Simulation summary

compound; space group; theory; result
BrCeH; R-3m, #166; r2SCAN+rVV10; "plasma frequency 0.51 eV; rms Fermi velocity 0.97 ×10⁵ m/s; resistivity times mean free path 294 ×10⁻¹⁶ Ω m²; lowest plasma frequency 0.06 eV; highest plasma frequency 0.62 eV; resistivity times mean free path along best axis 200 ×10⁻¹⁶ Ω m²"
RhY6Zn5; Cmmm, #65; r2SCAN meta-GGA; "plasma frequency 3.29 eV; rms Fermi velocity 3.77 ×10⁵ m/s; resistivity times mean free path 18.0 ×10⁻¹⁶ Ω m²; lowest plasma frequency 2.92 eV; highest plasma frequency 3.85 eV; resistivity times mean free path along best axis 13.7 ×10⁻¹⁶ Ω m²"
Ga2IrLaRh; I-4m2, #119; r2SCAN meta-GGA; "plasma frequency 4.39 eV; rms Fermi velocity 5.69 ×10⁵ m/s; resistivity times mean free path 15.7 ×10⁻¹⁶ Ω m²; lowest plasma frequency 3.43 eV; highest plasma frequency 5.85 eV; resistivity times mean free path along best axis 9.38 ×10⁻¹⁶ Ω m²"
Pt3RhSc4; P4/mmm, #123; r2SCAN meta-GGA; "plasma frequency 6.60 eV; rms Fermi velocity 7.45 ×10⁵ m/s; resistivity times mean free path 8.72 ×10⁻¹⁶ Ω m²; lowest plasma frequency 6.58 eV; highest plasma frequency 6.64 eV; resistivity times mean free path along best axis 8.52 ×10⁻¹⁶ Ω m²"
GaNiY2; P2_1/m, #11; r2SCAN meta-GGA; "plasma frequency 2.69 eV; rms Fermi velocity 2.99 ×10⁵ m/s; resistivity times mean free path 21.9 ×10⁻¹⁶ Ω m²; lowest plasma frequency 2.13 eV; highest plasma frequency 3.13 eV; resistivity times mean free path along best axis 17.0 ×10⁻¹⁶ Ω m²"
AgIn5Sr6; Cmmm, #65; r2SCAN meta-GGA; "plasma frequency 4.06 eV; rms Fermi velocity 6.08 ×10⁵ m/s; resistivity times mean free path 20.0 ×10⁻¹⁶ Ω m²; lowest plasma frequency 3.89 eV; highest plasma frequency 4.16 eV; resistivity times mean free path along best axis 19.5 ×10⁻¹⁶ Ω m²"
IrNbZn2; Pmmn, #59; r2SCAN meta-GGA; "plasma frequency 3.29 eV; rms Fermi velocity 5.09 ×10⁵ m/s; resistivity times mean free path 24.2 ×10⁻¹⁶ Ω m²; lowest plasma frequency 2.94 eV; highest plasma frequency 3.74 eV; resistivity times mean free path along best axis 18.5 ×10⁻¹⁶ Ω m²"
La4Ni3Sb8; P-4m2, #115; r2SCAN+rVV10; "plasma frequency 3.36 eV; rms Fermi velocity 4.19 ×10⁵ m/s; resistivity times mean free path 20.6 ×10⁻¹⁶ Ω m²; lowest plasma frequency 0.84 eV; highest plasma frequency 4.07 eV; resistivity times mean free path along best axis 14.1 ×10⁻¹⁶ Ω m²"
C2Hf4SbTe; P-6m2, #187; r2SCAN meta-GGA; "plasma frequency 3.80 eV; rms Fermi velocity 5.68 ×10⁵ m/s; resistivity times mean free path 20.9 ×10⁻¹⁶ Ω m²; lowest plasma frequency 2.66 eV; highest plasma frequency 4.25 eV; resistivity times mean free path along best axis 16.2 ×10⁻¹⁶ Ω m²"
Zr4AuN2; Cmcm; r2SCAN meta-GGA; "plasma frequency 3.06 eV; rms Fermi velocity 3.78 ×10⁵ m/s; resistivity times mean free path 21.0 ×10⁻¹⁶ Ω m²; lowest plasma frequency 2.52 eV; highest plasma frequency 3.73 eV; resistivity times mean free path along best axis 14.9 ×10⁻¹⁶ Ω m²"
ordered Ba1.5Sr3.5Ga2; C2/m, #12; r2SCAN meta-GGA; "plasma frequency 0.98 eV; rms Fermi velocity 1.46 ×10⁵ m/s; resistivity times mean free path 83.9 ×10⁻¹⁶ Ω m²; lowest plasma frequency 0.75 eV; highest plasma frequency 1.24 eV; resistivity times mean free path along best axis 61.3 ×10⁻¹⁶ Ω m²"
CuFe2Pt; P4/mmm, #123; r2SCAN meta-GGA; "plasma frequency 5.99 eV; rms Fermi velocity 5.71 ×10⁵ m/s; resistivity times mean free path 9.84 ×10⁻¹⁶ Ω m²; lowest plasma frequency 5.41 eV; highest plasma frequency 6.26 eV; resistivity times mean free path along best axis 9.10 ×10⁻¹⁶ Ω m²"
LaIr4Si2; P42/mnm; r2SCAN meta-GGA; "plasma frequency 3.46 eV; rms Fermi velocity 3.92 ×10⁵ m/s; resistivity times mean free path 17.9 ×10⁻¹⁶ Ω m²; lowest plasma frequency 2.85 eV; highest plasma frequency 4.44 eV; resistivity times mean free path along best axis 10.5 ×10⁻¹⁶ Ω m²"
Ba3O9ReTm2; P-3m1, #164; r2SCAN meta-GGA; "plasma frequency 0.39 eV; rms Fermi velocity 0.91 ×10⁵ m/s; resistivity times mean free path 320 ×10⁻¹⁶ Ω m²; lowest plasma frequency 0.27 eV; highest plasma frequency 0.44 eV; resistivity times mean free path along best axis 264 ×10⁻¹⁶ Ω m²"
Al2AuLa; Cmcm, #63; r2SCAN meta-GGA; "plasma frequency 3.20 eV; rms Fermi velocity 6.23 ×10⁵ m/s; resistivity times mean free path 32.4 ×10⁻¹⁶ Ω m²; lowest plasma frequency 3.14 eV; highest plasma frequency 3.28 eV; resistivity times mean free path along best axis 30.9 ×10⁻¹⁶ Ω m²"
FeLa2NZn; P4/mmm, #123; r2SCAN meta-GGA; "plasma frequency 2.86 eV; rms Fermi velocity 4.35 ×10⁵ m/s; resistivity times mean free path 28.4 ×10⁻¹⁶ Ω m²; lowest plasma frequency 2.79 eV; highest plasma frequency 2.90 eV; resistivity times mean free path along best axis 27.1 ×10⁻¹⁶ Ω m²"
ordered Hg0.75Cd0.25H; Immm, #71; r2SCAN+rVV10; "plasma frequency 3.53 eV; rms Fermi velocity 7.66 ×10⁵ m/s; resistivity times mean free path 37.6 ×10⁻¹⁶ Ω m²; lowest plasma frequency 0.40 eV; highest plasma frequency 4.70 eV; resistivity times mean free path along best axis 21.8 ×10⁻¹⁶ Ω m²"
CLa3Te; P2_1/m, #11; r2SCAN+rVV10; "plasma frequency 1.70 eV; rms Fermi velocity 2.58 ×10⁵ m/s; resistivity times mean free path 46.6 ×10⁻¹⁶ Ω m²; lowest plasma frequency 1.24 eV; highest plasma frequency 2.03 eV; resistivity times mean free path along best axis 34.2 ×10⁻¹⁶ Ω m²"
Bi4SnSr3; Pmn2_1, #31; r2SCAN+rVV10; "plasma frequency 2.26 eV; rms Fermi velocity 3.54 ×10⁵ m/s; resistivity times mean free path 36.8 ×10⁻¹⁶ Ω m²; lowest plasma frequency 1.77 eV; highest plasma frequency 2.73 eV; resistivity times mean free path along best axis 25.6 ×10⁻¹⁶ Ω m²"
Al3Ba2Pd4; Cmce, #64; r2SCAN meta-GGA; "plasma frequency 3.07 eV; rms Fermi velocity 4.11 ×10⁵ m/s; resistivity times mean free path 23.2 ×10⁻¹⁶ Ω m²; lowest plasma frequency 2.59 eV; highest plasma frequency 3.45 eV; resistivity times mean free path along best axis 19.0 ×10⁻¹⁶ Ω m²"
Au5PtSr6; Cmmm, #65; r2SCAN meta-GGA; "plasma frequency 5.39 eV; rms Fermi velocity 6.88 ×10⁵ m/s; resistivity times mean free path 12.4 ×10⁻¹⁶ Ω m²; lowest plasma frequency 5.30 eV; highest plasma frequency 5.51 eV; resistivity times mean free path along best axis 11.9 ×10⁻¹⁶ Ω m²"
Mg8Ru; I4/mmm, #139; r2SCAN meta-GGA; "plasma frequency 4.04 eV; rms Fermi velocity 6.65 ×10⁵ m/s; resistivity times mean free path 21.4 ×10⁻¹⁶ Ω m²; lowest plasma frequency 3.83 eV; highest plasma frequency 4.43 eV; resistivity times mean free path along best axis 19.0 ×10⁻¹⁶ Ω m²"
IrLa2O2P2Rh; P-4m2, #115; r2SCAN meta-GGA; "plasma frequency 3.30 eV; rms Fermi velocity 3.97 ×10⁵ m/s; resistivity times mean free path 20.5 ×10⁻¹⁶ Ω m²; lowest plasma frequency 0.24 eV; highest plasma frequency 4.04 eV; resistivity times mean free path along best axis 13.7 ×10⁻¹⁶ Ω m²"
ZrPd15In4; P4/mmm; r2SCAN meta-GGA; "plasma frequency 3.50 eV; rms Fermi velocity 3.48 ×10⁵ m/s; resistivity times mean free path 16.6 ×10⁻¹⁶ Ω m²; lowest plasma frequency 2.14 eV; highest plasma frequency 4.01 eV; resistivity times mean free path along best axis 13.4 ×10⁻¹⁶ Ω m²"
Be3MnTi4; P4/mmm, #123; r2SCAN meta-GGA; "plasma frequency 2.66 eV; rms Fermi velocity 3.05 ×10⁵ m/s; resistivity times mean free path 22.7 ×10⁻¹⁶ Ω m²; lowest plasma frequency 1.46 eV; highest plasma frequency 3.10 eV; resistivity times mean free path along best axis 17.0 ×10⁻¹⁶ Ω m²"
AlNi2Sc; P6_3/mmc, #194; r2SCAN meta-GGA; "plasma frequency 3.96 eV; rms Fermi velocity 3.31 ×10⁵ m/s; resistivity times mean free path 11.1 ×10⁻¹⁶ Ω m²; lowest plasma frequency 3.26 eV; highest plasma frequency 5.07 eV; resistivity times mean free path along best axis 7.52 ×10⁻¹⁶ Ω m²"
BiCeOS2; P4/nmm, #129; r2SCAN+rVV10; "plasma frequency 2.76 eV; rms Fermi velocity 2.79 ×10⁵ m/s; resistivity times mean free path 35.2 ×10⁻¹⁶ Ω m²; lowest plasma frequency 0.26 eV; highest plasma frequency 3.37 eV; resistivity times mean free path along best axis 23.8 ×10⁻¹⁶ Ω m²"
InZn; Pm-3m, #221; r2SCAN meta-GGA; "plasma frequency 12.05 eV; rms Fermi velocity 17.4 ×10⁵ m/s; resistivity times mean free path 6.02 ×10⁻¹⁶ Ω m²"
Ti3Si; I4/mmm; r2SCAN meta-GGA; "plasma frequency 3.69 eV; rms Fermi velocity 3.38 ×10⁵ m/s; resistivity times mean free path 13.2 ×10⁻¹⁶ Ω m²; lowest plasma frequency 3.15 eV; highest plasma frequency 3.93 eV; resistivity times mean free path along best axis 12.4 ×10⁻¹⁶ Ω m²"
ZrCoP; P21/m; r2SCAN meta-GGA; "plasma frequency 1.86 eV; rms Fermi velocity 2.27 ×10⁵ m/s; resistivity times mean free path 34.2 ×10⁻¹⁶ Ω m²; lowest plasma frequency 1.45 eV; highest plasma frequency 2.45 eV; resistivity times mean free path along best axis 21.4 ×10⁻¹⁶ Ω m²"
Al3Cu3Sc2Zr; Amm2, #38; r2SCAN meta-GGA; "plasma frequency 3.17 eV; rms Fermi velocity 3.58 ×10⁵ m/s; resistivity times mean free path 18.6 ×10⁻¹⁶ Ω m²; lowest plasma frequency 2.33 eV; highest plasma frequency 4.31 eV; resistivity times mean free path along best axis 10.3 ×10⁻¹⁶ Ω m²"
Ba2IrS; P2_1/m, #11; r2SCAN+rVV10; "plasma frequency 1.70 eV; rms Fermi velocity 4.01 ×10⁵ m/s; resistivity times mean free path 70.9 ×10⁻¹⁶ Ω m²; lowest plasma frequency 0.47 eV; highest plasma frequency 2.75 eV; resistivity times mean free path along best axis 28.5 ×10⁻¹⁶ Ω m²"